Calculations on SiCl3(OH) → SiCl2(OH) + Cl (gas phase) with ωB97M-V//ωB97X-D3(BJ) (remark: not checked against measurements) yield a bond dissociation energy at 0 K of 4.87 eV.
Calculations on interstitial Fe in alpha-quartz SiO2 (P3221) (net spin 3 μB at charge -1 and 2 μB at charge -2, in a metastable form at charge -2) with DD-r2SCAN (remark: one vibration describes it poorly; the carrier changes its orbital on the way; a real capture probably passes through an excited state; from an extrapolated curve; such barriers missed their lab check, and real ones can be far lower) yield a Marcus capture barrier (electron capture at charge -1) of 0.11 eV.
With r2SCAN+rVV10, we obtain for the IrAl(110)/wz-AlN(0001)/IrAl(110) stack in short circuit (8 cation planes thick, CsCl-type IrAl strained to fit the film, abrupt single-domain model, polarized from bottom to top, with one N moved from the film's outermost layer into the electrode at the top interface, one per 83 Å², neutral cell, planes counted from the interface that the polarization points away from) (remark: not checked against measurements; the electrode is strained by up to 5.8%) a density of states at the Fermi level in cation plane 7 of 0.014 per eV per cation and a density of states at the Fermi level in cation plane 8 of 0.028 per eV per cation.
Calculations on the ligand transfer F* + AlCl(CH3)2 → Cl* + AlF(CH3)2, which hands Cl to a top Hf atom (originally bonded to 5 F and 1 O) on amorphous HfO2 with 6.7 F per nm² (1.19 nm² cell) with r2SCAN+rVV10 (remark: one patch of a glass that a learned potential made; the surface is metastable, as it has a lower form) yield a Cl-Hf distance at the transition state (a bond that the reaction forms) of 2.66 Å, a Al-F distance at the transition state (a bond that the reaction forms) of 1.81 Å, a Al-Cl distance at the transition state (a bond that the reaction breaks) of 2.39 Å, a F-Hf distance at the transition state (a bond that the reaction breaks) of 2.12 Å and a lower bound on the transition state's imaginary frequency of 71 cm-1.
Calculations on gaseous Hf(MeCp)(NMe2) (name: (dimethylamido)(methylcyclopentadienyl)hafnium) with PBE0-D3(BJ)//ωB97X-D3(BJ) (remark: not checked against measurements) yield an anion vertical detachment energy of 0.33 eV.
With CCSD(T)//PBE0-D3(BJ), we obtain for the gas-phase reaction ScEt3 + NH3 → ScEt2(NH2) + C2H6 (remark: not checked against measurements) a reaction enthalpy at 298 K of -123.4 kJ/mol.
With r2SCAN, we obtain for a Zn atom (bonded to 4 O at 1.94 to 2.08 Å) in amorphous indium gallium zinc oxide with an atomic ratio of In:Ga:Zn = 3:1:2 (defect-free, quenched sample 1) (remark: such values missed their lab check; a learned potential made the glass) a quadrupole coupling C_Q of ⁶⁷Zn of 17.3 MHz and a field-gradient asymmetry η of 0.87.
With r2SCAN+rVV10, we obtain for atomic H adsorbed on clean Mo(110) (coverage 0.89 per nm²) (remark: this method missed its lab check) an adsorption energy (negative if bound) of -3.15 eV and an adsorption energy (against half a free H2 molecule) of -0.81 eV.